Relaxed structures from a DFT study of these cases:
- dicobalt hexacarbonyl tert-butylacetylene adsorbed on a full inhibitor layer of (dimethylamino)trimethylsilane (bound by SiMe3(NMe2) + H* → SiC3H9* + C2H7N; 2.8 per nm²) on amorphous SiO2 with 4.1 OH per nm²
- the reaction O-H* + CCTBA → O-Co2(CO)6(C6H10·H)* (CCTBA = dicobalt hexacarbonyl tert-butylacetylene) at a full inhibitor layer of (dimethylamino)trimethylsilane (bound by SiMe3(NMe2) + H* → SiC3H9* + C2H7N; 2.8 per nm²) on amorphous SiO2 with 4.1 OH per nm²
- the reaction CCTBA → Co2(CO)5(C6H10)* + CO (CCTBA = dicobalt hexacarbonyl tert-butylacetylene) at a full inhibitor layer of (dimethylamino)trimethylsilane (bound by SiMe3(NMe2) + H* → SiC3H9* + C2H7N; 2.8 per nm²) on amorphous SiO2 with 4.1 OH per nm²
- dicobalt hexacarbonyl tert-butylacetylene adsorbed on a full inhibitor layer of (dimethylamino)trimethylsilane (bound by SiMe3(NMe2) + H* → SiC3H9* + C2H7N; 2.8 per nm²), less one molecule per cell, on amorphous SiO2 with 4.1 OH per nm²
- the reaction CCTBA → Co2(CO)5(C6H10)* + CO (CCTBA = dicobalt hexacarbonyl tert-butylacetylene) at a full inhibitor layer of (dimethylamino)trimethylsilane (bound by SiMe3(NMe2) + H* → SiC3H9* + C2H7N; 2.8 per nm²), less one molecule per cell, on amorphous SiO2 with 4.1 OH per nm²
- the reaction O-H* + CCTBA → O-Co2(CO)6(C6H10·H)* (CCTBA = dicobalt hexacarbonyl tert-butylacetylene) at a full inhibitor layer of (dimethylamino)trimethylsilane (bound by SiMe3(NMe2) + H* → SiC3H9* + C2H7N; 2.8 per nm²), less one molecule per cell, on amorphous SiO2 with 4.1 OH per nm²

They can include metastable forms and reference structures, such as a clean host or a free molecule. Learned potentials proposed many of the starting structures, and made any amorphous part.

A slab (C21Co2H46O66Si32), relaxed in r2SCAN+rVV10 with the first 34 atoms held:
167
Lattice="12.0481 0 0 -0.1842 12.0409 0 0 0 32.5" pbc="T T F"
H 6.495 8.504 6
H 1.397 2.37 6.221
H 5.891 4.253 6.189
H 11.44 11.547 6.236
O 0.269 11.591 6.618
O 0.771 2.226 6.933
O 8.161 3.645 7.092
H 10.633 4.226 7.212
Si 6.606 3.958 7.436
Si 6.571 8.685 7.449
Si 0.771 0.764 7.654
O 7.192 10.182 7.744
H 2.94 4.14 7.884
Si 9.444 3.98 8.027
O 5.941 2.668 8.148
O 7.549 7.546 8.092
O 5.076 8.57 8.086
O 2.237 0.405 8.21
O 6.488 5.182 8.481
O 9.145 0.083 8.704
O 11.695 0.874 8.784
O 9.067 5.368 8.81
O 3.884 10.753 8.875
O 9.703 2.679 8.951
Si 7.654 6.183 8.968
Si 7.948 10.878 9.001
Si 3.326 0.06 9.347
Si 10.2 1.178 9.301
Si 4.285 9.267 9.312
O 8.806 9.659 9.647
O 2.968 8.441 9.835
O 6.863 11.426 10.101
O 5.329 9.28 10.562
O 2.308 11.819 10.685
Si 3.014 4.301 9.326
O 3.047 5.897 9.445
O 4.472 1.16 9.66
Si 5.356 2.514 9.656
O 4.373 3.738 9.992
O 1.796 3.617 10.148
O 7.289 6.457 10.514
Si 2.865 7.016 10.563
O 6.545 2.637 10.754
O 10.336 1.1 10.908
O 1.416 6.769 11.247
Si 9.209 9.482 11.214
O 10.688 10.016 11.512
O 11.737 3.273 11.553
O 4.141 7.034 11.58
O 9.038 3.187 11.749
Si 1.304 3.321 11.667
O 9.007 7.964 11.706
Si 7.111 11.48 11.719
Si 10.448 2.375 11.918
Si 7.672 7.079 11.942
Si 4.973 8.402 11.918
Si 7.596 2.466 11.967
Si 1.994 0.289 12.132
O 7.898 0.882 12.072
O 8.196 10.368 12.092
O 1.969 1.924 12.198
O 0.31 11.828 12.381
O 6.41 7.958 12.533
O 1.713 4.58 12.64
Si 1.183 6.126 12.722
Si 11.369 10.646 12.84
O 5.906 11.225 12.775
O 3.99 9.25 12.877
O 7.99 5.945 13.035
O 11.72 6.143 13.307
O 2.738 11.613 13.258
O 10.689 1.883 13.426
O 7.049 2.883 13.433
O 0.163 9.4 13.446
O 1.939 7.221 13.673
O 10.287 11.33 13.853
Si 3.356 10.278 13.957
Si 1.129 8.473 14.362
Si 5.926 11.337 14.42
Si 10.189 0.777 14.497
H 4.231 3.47 14.628
Si 8.357 6.115 14.613
O 9.711 7.005 14.729
O 6.067 0.863 14.8
O 8.645 1.175 14.822
Si 7.235 1.971 14.778
H 5.141 4.98 14.76
Si 11.244 6.514 14.841
H 6.605 7.459 14.842
H 1.835 1.712 14.868
O 2.273 9.489 14.883
O 4.526 10.73 14.954
O 7.141 10.566 15.124
H 0.855 3.148 15.22
C 4.558 4.247 15.323
O 8.746 4.72 15.322
O 7.119 6.838 15.37
O 0.138 7.73 15.416
C 1.395 2.311 15.669
H 8.066 4.143 15.731
H 3.663 4.749 15.7
O 11.403 5.243 15.825
O 10.987 0.876 15.872
H 10.579 4.728 15.866
O 6.993 2.931 16.062
H 2.217 2.732 16.25
H 9.347 8.678 16.244
H 10.029 10.306 16.363
H 1.23 11.153 16.433
Si 5.554 3.546 16.73
Si 7.585 10.351 16.733
Si 0.279 1.296 16.751
C 9.285 9.624 16.781
H 4.383 1.356 16.922
H 6.319 8.242 17.146
H 8.586 0.598 17.336
C 0.922 11.759 17.288
H 5.311 9.68 17.375
H 6.622 5.654 17.487
C 6.308 9.262 17.531
H 6.837 0.468 17.563
C 4.647 2.172 17.598
C 7.599 11.973 17.653
O 1.827 5.027 17.797
H 11.765 8.573 17.784
H 9.552 9.44 17.826
H 11.25 3.191 17.906
H 0.251 11.157 17.905
H 1.82 11.972 17.876
H 3.724 2.572 18.026
C 6.068 4.839 17.954
H 2.689 9.053 18.078
C 11.724 2.259 18.222
O 9.413 5.384 18.248
H 5.237 1.766 18.423
H 5.179 5.269 18.424
C 1.034 5.554 18.432
H 3.041 7.35 18.41
H 6.487 9.21 18.608
H 6.69 4.411 18.744
C 10.389 5.747 18.72
H 7.748 11.756 18.716
H 10.996 1.683 18.797
C -0.121 8.162 18.768
C 3.049 8.354 18.837
H 0.501 2.517 18.891
H 4.082 8.605 19.078
Co 11.903 6.346 19.451
C 0.787 8.047 19.747
H 1.754 10.556 19.893
O 8.214 7.753 20.13
C 2.191 8.432 20.108
C 9.322 8.003 20.266
O 10.82 11.267 20.346
C 10.922 10.129 20.426
Co 11.044 8.387 20.493
C 2.196 9.878 20.625
H 2.839 6.482 20.814
H 3.225 10.194 20.809
C 0.121 5.432 20.954
C 2.767 7.508 21.181
H 3.769 7.84 21.46
H 1.638 9.963 21.559
O 0.293 4.851 21.923
H 2.146 7.507 22.078
C 11.405 8.1 22.216
O 11.655 7.939 23.319

A slab (C9H36O60Si32), relaxed in r2SCAN+rVV10 with the first 34 atoms held:
137
Lattice="12.0481 0 0 -0.1842 12.0409 0 0 0 27.5" pbc="T T F"
H 6.495 8.504 6
H 1.397 2.37 6.221
H 5.891 4.253 6.189
H 11.44 11.547 6.235
O 0.269 11.591 6.618
O 0.771 2.226 6.933
O 8.161 3.645 7.092
H 10.633 4.226 7.212
Si 6.606 3.958 7.436
Si 6.571 8.685 7.449
Si 0.771 0.764 7.654
O 7.192 10.182 7.743
H 2.94 4.14 7.884
Si 9.444 3.98 8.027
O 5.941 2.668 8.148
O 7.549 7.546 8.092
O 5.076 8.57 8.086
O 2.237 0.405 8.21
O 6.488 5.182 8.481
O 9.145 0.083 8.704
O 11.695 0.874 8.784
O 9.067 5.368 8.81
O 3.884 10.753 8.875
O 9.703 2.679 8.951
Si 7.654 6.183 8.968
Si 7.948 10.878 9
Si 3.326 0.06 9.347
Si 10.2 1.178 9.301
Si 4.285 9.267 9.312
O 8.806 9.659 9.647
O 2.968 8.441 9.835
O 6.863 11.426 10.101
O 5.329 9.28 10.562
O 2.308 11.819 10.685
Si 3.013 4.302 9.327
O 3.041 5.898 9.452
O 4.472 1.16 9.661
Si 5.356 2.515 9.656
O 4.373 3.74 9.991
O 1.796 3.616 10.149
O 7.289 6.453 10.516
Si 2.86 7.019 10.569
O 6.543 2.639 10.758
O 10.337 1.1 10.907
Si 9.212 9.479 11.212
O 1.414 6.774 11.259
O 10.693 10.013 11.502
O 11.738 3.276 11.555
O 4.139 7.038 11.584
O 9.041 3.187 11.746
Si 1.306 3.326 11.669
O 9.007 7.962 11.704
Si 7.114 11.476 11.719
Si 10.451 2.374 11.916
Si 7.671 7.079 11.943
Si 4.971 8.406 11.919
Si 7.6 2.464 11.965
Si 1.994 0.294 12.13
O 7.898 0.88 12.071
O 8.204 10.369 12.091
O 1.97 1.929 12.201
O 0.31 11.831 12.373
O 6.41 7.963 12.531
O 1.717 4.582 12.642
Si 1.185 6.129 12.737
Si 11.379 10.639 12.828
O 5.916 11.215 12.782
O 3.991 9.258 12.877
O 7.985 5.952 13.046
O 11.727 6.135 13.334
O 2.741 11.624 13.256
O 10.691 1.878 13.424
O 7.069 2.877 13.439
O 0.182 9.395 13.418
O 1.946 7.224 13.685
O 10.299 11.317 13.848
Si 3.353 10.287 13.955
Si 1.134 8.482 14.363
Si 5.928 11.325 14.427
Si 10.209 0.763 14.493
Si 8.352 6.16 14.621
H 4.243 3.523 14.674
O 9.714 7.037 14.718
O 6.084 0.852 14.805
O 8.663 1.152 14.826
Si 7.258 1.953 14.776
H 5.196 5.008 14.788
H 6.632 7.549 14.82
H 1.881 1.802 14.935
Si 11.244 6.54 14.86
O 2.27 9.505 14.882
O 4.52 10.739 14.956
O 7.123 10.534 15.147
H 0.814 3.195 15.194
C 4.608 4.289 15.363
O 8.725 4.79 15.386
O 7.116 6.911 15.356
O 0.135 7.76 15.415
C 1.374 2.403 15.695
H 8.046 4.162 15.712
H 3.734 4.817 15.756
O 11.022 0.862 15.857
H 10.569 4.778 15.926
O 11.39 5.293 15.875
O 7.027 2.917 16.058
H 2.146 2.884 16.297
H 9.266 8.593 16.367
H 9.965 10.21 16.351
H 1.328 11.28 16.551
Si 5.613 3.555 16.745
Si 0.263 1.368 16.765
C 9.226 9.572 16.84
Si 7.534 10.318 16.766
H 4.407 1.389 16.941
H 6.175 8.259 17.113
H 8.566 0.554 17.348
C 0.955 11.888 17.379
H 6.809 0.468 17.53
H 6.736 5.642 17.471
H 5.246 9.719 17.487
C 4.682 2.201 17.618
C 6.231 9.251 17.562
C 7.555 11.955 17.66
H 11.133 3.267 17.837
H 9.526 9.459 17.886
H 1.997 0.113 18.002
H 3.76 2.613 18.038
C 6.201 4.827 17.96
H 0.289 11.26 17.977
C 11.62 2.354 18.185
H 5.257 1.785 18.446
H 5.351 5.264 18.49
H 6.459 9.122 18.624
H 10.887 1.768 18.744
H 6.861 4.376 18.705
H 7.669 11.76 18.731
H 0.362 2.65 18.879

A slab (C9H36O60Si32), relaxed in r2SCAN+rVV10 with the first 34 atoms held:
137
Lattice="12.0481 0 0 -0.1842 12.0409 0 0 0 27.5" pbc="T T F"
H 6.495 8.504 6
H 1.397 2.37 6.221
H 5.891 4.253 6.189
H 11.44 11.547 6.235
O 0.269 11.591 6.618
O 0.771 2.226 6.933
O 8.161 3.645 7.092
H 10.633 4.226 7.212
Si 6.606 3.958 7.436
Si 6.571 8.685 7.449
Si 0.771 0.764 7.654
O 7.192 10.182 7.743
H 2.94 4.14 7.884
Si 9.444 3.98 8.027
O 5.941 2.668 8.148
O 7.549 7.546 8.092
O 5.076 8.57 8.086
O 2.237 0.405 8.21
O 6.488 5.182 8.481
O 9.145 0.083 8.704
O 11.695 0.874 8.784
O 9.067 5.368 8.81
O 3.884 10.753 8.875
O 9.703 2.679 8.951
Si 7.654 6.183 8.968
Si 7.948 10.878 9
Si 3.326 0.06 9.347
Si 10.2 1.178 9.301
Si 4.285 9.267 9.312
O 8.806 9.659 9.647
O 2.968 8.441 9.835
O 6.863 11.426 10.101
O 5.329 9.28 10.562
O 2.308 11.819 10.685
Si 3.013 4.302 9.327
O 3.039 5.898 9.453
O 4.471 1.161 9.661
Si 5.356 2.515 9.656
O 4.373 3.74 9.991
O 1.796 3.615 10.148
O 7.289 6.453 10.515
Si 2.86 7.019 10.569
O 6.541 2.637 10.76
O 10.337 1.099 10.907
Si 9.212 9.478 11.212
O 1.414 6.776 11.262
O 10.692 10.013 11.503
O 11.738 3.274 11.557
O 4.138 7.038 11.584
O 9.041 3.186 11.746
Si 1.306 3.325 11.668
O 9.008 7.961 11.704
Si 7.114 11.475 11.719
Si 10.451 2.373 11.916
Si 7.67 7.078 11.943
Si 4.971 8.406 11.919
Si 7.601 2.462 11.965
Si 1.994 0.294 12.129
O 7.9 0.879 12.071
O 8.202 10.366 12.092
O 1.972 1.929 12.201
O 0.309 11.834 12.372
O 6.41 7.964 12.53
O 1.717 4.582 12.641
Si 1.185 6.128 12.738
Si 11.381 10.64 12.826
O 5.916 11.215 12.782
O 3.99 9.257 12.877
O 7.982 5.951 13.046
O 11.727 6.133 13.335
O 2.738 11.622 13.256
O 10.688 1.876 13.424
O 7.072 2.873 13.442
O 0.189 9.396 13.413
O 1.946 7.22 13.687
O 10.303 11.314 13.85
Si 3.351 10.286 13.955
Si 1.134 8.481 14.362
Si 5.928 11.322 14.427
Si 10.211 0.76 14.494
H 4.276 3.512 14.634
Si 8.351 6.157 14.621
H 5.233 4.995 14.744
O 9.712 7.036 14.715
O 6.087 0.849 14.808
O 8.665 1.145 14.83
Si 7.261 1.948 14.778
H 6.647 7.568 14.846
H 1.89 1.825 14.916
Si 11.242 6.541 14.86
O 2.271 9.502 14.883
O 4.518 10.74 14.956
H 0.776 3.187 15.145
O 7.119 10.527 15.147
C 4.63 4.288 15.319
O 8.725 4.786 15.383
O 7.117 6.904 15.362
O 0.131 7.763 15.413
C 1.362 2.423 15.663
H 8.049 4.156 15.711
H 3.751 4.825 15.686
O 11.026 0.865 15.858
H 10.568 4.781 15.929
O 11.388 5.298 15.88
O 7.031 2.914 16.06
H 2.117 2.945 16.255
H 9.305 8.648 16.317
H 9.974 10.277 16.396
H 1.335 11.291 16.51
Si 0.277 1.377 16.75
Si 5.607 3.56 16.723
C 9.238 9.601 16.837
Si 7.532 10.315 16.767
H 4.378 1.407 16.904
H 6.27 8.205 17.169
H 8.492 0.581 17.344
C 0.985 11.901 17.346
H 5.249 9.63 17.418
H 6.76 5.622 17.469
H 6.743 0.425 17.558
C 4.653 2.216 17.585
C 6.253 9.221 17.561
C 7.513 11.949 17.667
H 11.175 3.279 17.849
H 2.044 0.126 17.945
C 6.181 4.83 17.946
H 9.521 9.439 17.881
H 3.731 2.639 17.992
H 0.335 11.275 17.963
C 11.651 2.355 18.182
H 5.213 1.794 18.422
H 5.322 5.301 18.433
H 6.436 9.166 18.638
H 10.913 1.771 18.738
H 6.795 4.371 18.724
H 7.655 11.752 18.733
H 0.401 2.631 18.876

A slab (C21Co2H46O66Si32), relaxed in r2SCAN+rVV10 with the first 34 atoms held:
167
Lattice="12.0481 0 0 -0.1842 12.0409 0 0 0 32.5" pbc="T T F"
H 6.495 8.504 6
H 1.397 2.37 6.221
H 5.891 4.253 6.189
H 11.44 11.547 6.236
O 0.269 11.591 6.618
O 0.771 2.226 6.933
O 8.161 3.645 7.092
H 10.633 4.226 7.212
Si 6.606 3.958 7.436
Si 6.571 8.685 7.449
Si 0.771 0.764 7.654
O 7.192 10.182 7.744
H 2.94 4.14 7.884
Si 9.444 3.98 8.027
O 5.941 2.668 8.148
O 7.549 7.546 8.092
O 5.076 8.57 8.086
O 2.237 0.405 8.21
O 6.488 5.182 8.481
O 9.145 0.083 8.704
O 11.695 0.874 8.784
O 9.067 5.368 8.81
O 3.884 10.753 8.875
O 9.703 2.679 8.951
Si 7.654 6.183 8.968
Si 7.948 10.878 9.001
Si 3.326 0.06 9.347
Si 10.2 1.178 9.301
Si 4.285 9.267 9.312
O 8.806 9.659 9.647
O 2.968 8.441 9.835
O 6.863 11.426 10.101
O 5.329 9.28 10.562
O 2.308 11.819 10.685
Si 3.013 4.308 9.331
O 3.014 5.903 9.474
O 4.468 1.166 9.662
Si 5.357 2.519 9.657
O 4.38 3.751 9.986
O 1.806 3.614 10.16
O 7.295 6.449 10.517
Si 2.838 7.027 10.591
O 6.547 2.642 10.756
O 10.344 1.097 10.906
Si 9.217 9.482 11.209
O 1.397 6.774 11.304
O 10.701 10.016 11.485
O 11.75 3.275 11.556
O 4.124 7.048 11.598
O 9.061 3.19 11.726
Si 1.316 3.33 11.679
O 9.013 7.964 11.702
Si 7.124 11.483 11.716
Si 10.464 2.371 11.914
Si 7.676 7.08 11.942
Si 4.974 8.409 11.92
Si 7.619 2.472 11.954
Si 2.003 0.307 12.129
O 7.912 0.887 12.066
O 8.211 10.373 12.089
O 1.99 1.941 12.217
O 0.309 11.866 12.353
O 6.414 7.962 12.525
O 1.713 4.582 12.665
Si 1.182 6.124 12.789
Si 11.395 10.658 12.799
O 5.924 11.227 12.774
O 4.012 9.273 12.882
O 7.993 5.958 13.053
O 2.748 11.633 13.25
O 10.704 1.878 13.422
O 7.114 2.902 13.43
O 0.245 9.43 13.358
O 11.745 6.085 13.467
O 1.94 7.238 13.707
O 10.306 11.313 13.823
Si 3.378 10.31 13.954
Si 1.164 8.531 14.345
H 4.35 3.044 14.426
Si 5.948 11.352 14.418
Si 10.227 0.754 14.487
H 4.977 4.695 14.516
Si 8.331 6.21 14.627
O 9.683 7.114 14.698
O 6.118 0.881 14.777
O 8.692 1.173 14.836
Si 7.291 1.982 14.77
H 6.593 7.582 14.786
Si 11.215 6.668 14.912
O 2.311 9.516 14.88
O 4.537 10.781 14.953
C 4.491 3.901 15.089
O 7.134 10.556 15.141
O 7.082 6.957 15.333
H 3.503 4.262 15.379
O 8.729 4.872 15.444
O 0.107 7.898 15.401
H 1.517 2.598 15.544
O 11.049 0.817 15.842
H 8.05 4.23 15.755
H 1.888 11.92 15.889
O 7.023 2.956 16.041
H 10.489 5.007 16.118
O 11.285 5.573 16.133
H 0.275 3.52 16.395
H 9.27 8.652 16.405
H 9.94 10.285 16.432
C 0.99 2.705 16.498
O 2.336 6.063 16.511
Si 5.48 3.443 16.596
Si 7.496 10.344 16.774
H 0.865 10.792 16.798
C 1.302 11.791 16.801
Si 0.208 1.08 16.94
H 4.56 1.147 16.926
C 9.195 9.626 16.884
H 6.169 8.267 17.117
H 1.721 3.016 17.246
H 6.209 5.731 17.23
H 8.513 0.583 17.344
H 5.195 9.716 17.413
C 4.685 2.047 17.531
C 6.185 9.271 17.54
H 6.76 0.488 17.557
C 1.933 5.845 17.565
H 1.995 11.837 17.646
C 5.774 4.87 17.737
C 7.51 11.98 17.668
H 3.694 2.363 17.864
H 9.453 9.512 17.94
H 4.823 5.188 18.175
Co 11.256 6.293 18.286
C 11.73 7.987 18.313
H 5.253 1.796 18.429
C 9.54 6.514 18.353
O 8.419 6.729 18.482
O 0.03 9.066 18.494
C 11.44 1.001 18.612
H 6.435 4.587 18.56
H 6.372 9.171 18.613
H 10.548 1.629 18.68
H 7.644 11.782 18.736
H 10.94 12.011 18.799
H 11.436 3.56 18.901
C 11.656 4.603 19.069
Co 1.316 5.605 19.195
H 0.079 1.281 19.415
C 2.217 4.244 19.831
C 3.812 11.404 19.8
C 11.593 5.525 20.038
C 1.98 6.983 20.096
O 2.787 3.331 20.229
O 4.861 11.323 20.203
O 2.444 7.844 20.691
H 8.959 5.516 20.803
H 10.22 7.723 21.031
H 9.744 4.007 21.294
C 11.043 5.75 21.413
C 9.666 5.075 21.506
H 11.878 7.747 21.645
C 10.914 7.241 21.723
H 0.082 4.028 22.192
C -0.054 5.087 22.421
H 0.924 5.57 22.413
H 9.261 5.198 22.513
H 10.536 7.38 22.738
H 11.574 5.17 23.426

A slab (C20Co2H46O65Si32), relaxed in r2SCAN+rVV10 with the first 34 atoms held:
165
Lattice="12.0481 0 0 -0.1842 12.0409 0 0 0 32.5" pbc="T T F"
H 6.495 8.504 6
H 1.397 2.37 6.221
H 5.891 4.253 6.189
H 11.44 11.547 6.236
O 0.269 11.591 6.618
O 0.771 2.226 6.933
O 8.161 3.645 7.092
H 10.633 4.226 7.212
Si 6.606 3.958 7.436
Si 6.571 8.685 7.449
Si 0.771 0.764 7.654
O 7.192 10.182 7.744
H 2.94 4.14 7.884
Si 9.444 3.98 8.027
O 5.941 2.668 8.148
O 7.549 7.546 8.092
O 5.076 8.57 8.086
O 2.237 0.405 8.21
O 6.488 5.182 8.481
O 9.145 0.083 8.704
O 11.695 0.874 8.784
O 9.067 5.368 8.81
O 3.884 10.753 8.875
O 9.703 2.679 8.951
Si 7.654 6.183 8.968
Si 7.948 10.878 9.001
Si 3.326 0.06 9.347
Si 10.2 1.178 9.301
Si 4.285 9.267 9.312
O 8.806 9.659 9.647
O 2.968 8.441 9.835
O 6.863 11.426 10.101
O 5.329 9.28 10.562
O 2.308 11.819 10.685
Si 3.014 4.308 9.332
O 3.014 5.903 9.475
O 4.468 1.166 9.662
Si 5.358 2.519 9.658
O 4.381 3.751 9.987
O 1.807 3.614 10.161
O 7.293 6.449 10.517
Si 2.839 7.028 10.591
O 6.548 2.639 10.759
O 10.345 1.095 10.906
Si 9.217 9.48 11.208
O 1.398 6.775 11.305
O 10.703 10.01 11.48
O 11.749 3.275 11.556
O 4.124 7.048 11.598
O 9.062 3.188 11.728
Si 1.316 3.33 11.68
O 9.012 7.961 11.702
Si 7.125 11.481 11.716
Si 10.466 2.369 11.915
Si 7.674 7.079 11.942
Si 4.972 8.41 11.921
Si 7.62 2.469 11.956
Si 2.002 0.307 12.129
O 7.912 0.885 12.068
O 8.212 10.371 12.088
O 1.988 1.94 12.217
O 0.308 11.863 12.35
O 6.413 7.964 12.526
O 1.712 4.582 12.667
Si 1.182 6.125 12.791
Si 11.395 10.653 12.794
O 5.923 11.223 12.772
O 4.008 9.274 12.881
O 7.986 5.958 13.055
O 2.746 11.635 13.252
O 10.708 1.873 13.422
O 7.12 2.899 13.434
O 0.244 9.426 13.355
O 11.744 6.087 13.466
O 1.941 7.237 13.711
O 10.302 11.306 13.814
Si 3.376 10.31 13.954
Si 1.162 8.53 14.347
H 4.353 3.06 14.42
Si 5.949 11.347 14.416
Si 10.234 0.746 14.484
H 4.999 4.702 14.525
Si 8.327 6.21 14.629
O 9.68 7.113 14.695
O 6.127 0.875 14.774
O 8.702 1.171 14.842
Si 7.3 1.976 14.773
H 6.594 7.589 14.798
Si 11.212 6.667 14.911
O 2.307 9.519 14.882
O 4.535 10.782 14.952
C 4.503 3.909 15.091
O 7.133 10.548 15.138
O 7.08 6.957 15.339
H 3.519 4.279 15.383
O 8.725 4.871 15.444
O 0.104 7.898 15.401
H 1.51 2.593 15.542
O 11.07 0.79 15.832
H 8.048 4.228 15.756
H 1.918 11.914 15.944
O 7.028 2.947 16.045
H 10.479 5.008 16.114
O 11.278 5.571 16.131
H 0.259 3.513 16.382
H 9.262 8.642 16.406
H 9.937 10.273 16.433
C 0.98 2.704 16.494
O 2.309 6.054 16.522
Si 5.483 3.429 16.598
Si 7.494 10.343 16.773
Si 0.208 1.078 16.946
H 4.546 1.137 16.885
C 9.19 9.616 16.885
H 0.9 10.796 16.868
C 1.321 11.801 16.851
H 6.12 8.293 17.105
H 1.707 3.026 17.241
H 8.533 0.575 17.339
H 6.207 5.713 17.252
H 5.192 9.763 17.446
H 6.777 0.501 17.536
C 4.67 2.026 17.506
C 6.171 9.288 17.545
C 1.909 5.828 17.575
H 2.005 11.881 17.701
C 7.52 11.983 17.658
H 3.675 2.35 17.821
C 5.776 4.846 17.752
H 9.446 9.501 17.941
H 4.824 5.156 18.194
Co 11.233 6.295 18.287
C 9.519 6.523 18.347
C 11.721 7.983 18.319
H 5.212 1.753 18.413
O 8.398 6.745 18.477
O 0.031 9.058 18.501
C 11.414 1.006 18.606
H 6.439 4.557 18.571
H 6.374 9.163 18.612
H 10.52 1.632 18.658
H 7.642 11.788 18.728
H 10.913 12.016 18.79
H 11.385 3.559 18.889
C 11.615 4.598 19.064
Co 1.281 5.585 19.2
H 0.04 1.29 19.419
C 2.173 4.213 19.824
C 11.556 5.515 20.038
C 1.947 6.95 20.121
O 2.735 3.292 20.215
O 2.409 7.8 20.732
H 8.921 5.489 20.783
H 10.166 7.706 21.031
H 9.708 3.987 21.293
C 10.999 5.737 21.41
C 9.623 5.056 21.496
H 11.824 7.736 21.643
C 10.863 7.227 21.721
H 0.042 4.019 22.192
C 11.947 5.076 22.423
H 0.874 5.563 22.422
H 9.209 5.186 22.498
H 10.486 7.363 22.737
H 11.52 5.155 23.425

A slab (C9H36O60Si32), relaxed in r2SCAN+rVV10 with the first 34 atoms held:
137
Lattice="12.0481 0 0 -0.1842 12.0409 0 0 0 27.5" pbc="T T F"
H 6.495 8.504 6
H 1.397 2.37 6.221
H 5.891 4.253 6.189
H 11.44 11.547 6.235
O 0.269 11.591 6.618
O 0.771 2.226 6.933
O 8.161 3.645 7.092
H 10.633 4.226 7.212
Si 6.606 3.958 7.436
Si 6.571 8.685 7.449
Si 0.771 0.764 7.654
O 7.192 10.182 7.743
H 2.94 4.14 7.884
Si 9.444 3.98 8.027
O 5.941 2.668 8.148
O 7.549 7.546 8.092
O 5.076 8.57 8.086
O 2.237 0.405 8.21
O 6.488 5.182 8.481
O 9.145 0.083 8.704
O 11.695 0.874 8.784
O 9.067 5.368 8.81
O 3.884 10.753 8.875
O 9.703 2.679 8.951
Si 7.654 6.183 8.968
Si 7.948 10.878 9
Si 3.326 0.06 9.347
Si 10.2 1.178 9.301
Si 4.285 9.267 9.312
O 8.806 9.659 9.647
O 2.968 8.441 9.835
O 6.863 11.426 10.101
O 5.329 9.28 10.562
O 2.308 11.819 10.685
Si 3.017 4.303 9.328
O 3.045 5.898 9.455
O 4.469 1.161 9.658
Si 5.357 2.511 9.656
O 4.376 3.737 9.992
O 1.796 3.623 10.153
O 7.323 6.46 10.521
Si 2.868 7.022 10.57
O 6.544 2.618 10.758
O 10.344 1.092 10.907
Si 9.2 9.484 11.215
O 1.417 6.777 11.258
O 10.678 10.045 11.478
O 11.74 3.272 11.566
O 4.137 7.039 11.59
O 9.038 3.182 11.738
Si 1.312 3.328 11.672
O 9.031 7.969 11.731
Si 7.107 11.486 11.714
Si 10.447 2.368 11.903
Si 4.991 8.399 11.926
Si 7.595 2.454 11.973
Si 7.697 7.073 11.964
Si 1.998 0.302 12.129
O 7.928 0.876 12.081
O 8.171 10.355 12.089
O 1.984 1.939 12.21
O 0.298 11.876 12.358
O 6.426 7.941 12.52
O 1.711 4.588 12.65
Si 1.18 6.135 12.73
O 5.868 11.279 12.735
Si 11.363 10.683 12.796
O 4.009 9.253 12.888
O 8.052 5.922 13.021
O 2.733 11.615 13.249
O 11.71 6.118 13.319
O 10.665 1.916 13.436
O 7.041 2.872 13.433
O 0.179 9.448 13.39
O 1.897 7.243 13.695
O 10.253 11.351 13.787
Si 3.363 10.289 13.954
H 10.032 3.824 14.217
Si 1.106 8.529 14.348
Si 5.923 11.362 14.381
Si 10.184 0.768 14.489
Si 8.599 5.603 14.511
H 4.084 3.066 14.629
O 9.232 4.115 14.662
O 6.116 0.87 14.807
Si 7.263 2.013 14.813
H 4.856 4.651 14.774
O 8.67 1.196 14.897
Si 11.324 6.492 14.873
O 9.731 6.715 14.904
O 2.264 9.52 14.879
O 4.526 10.773 14.946
O 7.152 10.543 14.99
C 4.327 3.87 15.328
O 0.057 7.837 15.382
H 1.009 3.032 15.482
O 7.403 5.659 15.586
H 9.632 9.036 15.589
H 3.385 4.293 15.682
O 11.826 5.216 15.742
O 11.083 0.774 15.805
H 2.002 1.659 15.993
H 7.267 4.782 15.977
O 6.914 2.937 16.1
C 1.275 2.401 16.332
H 6.612 7.773 16.277
C 9.391 9.615 16.478
Si 7.588 10.042 16.522
H 10.017 10.51 16.478
Si 5.379 3.27 16.739
H 11.716 5.211 16.694
H 4.514 0.939 16.921
Si 11.822 1.571 17.045
H 10.173 3.42 16.988
C 6.503 8.604 16.976
H 5.454 8.912 16.984
H 1.775 3.039 17.065
H 9.668 9.014 17.348
H 7.995 0.312 17.427
C 4.68 1.777 17.599
H 5.899 5.568 17.584
C 7.293 11.437 17.725
C 10.602 2.784 17.767
H 0.712 11.565 17.839
H 6.229 11.66 17.814
C 5.641 4.601 18.016
H 6.752 8.229 17.972
H 3.722 2.04 18.054
H 9.773 2.253 18.243
C 0.252 0.281 18.296
H 5.346 1.452 18.401
H 11.061 3.419 18.53
H 4.721 4.73 18.592
H 6.429 4.318 18.719
H 7.654 11.155 18.718
H 11.237 11.814 18.699
H 0.799 0.72 19.134
